ordered HfTe₀.₂₅Se₀.₇₅ in C2 by HSE → energy relative to the composition-weighted average of HfSe and HfTe in their I41md forms 42.66 meV per atom
ordered HfTe₀.₅Se₀.₅ in Pc by DFT-LDA → energy relative to the composition-weighted average of HfSe and HfTe in their I41md forms 60.85 meV per atom
ordered HfTe₀.₇₅Se₀.₂₅ in C2 by N12-SX → energy relative to the composition-weighted average of HfSe and HfTe in their I41md forms 42.31 meV per atom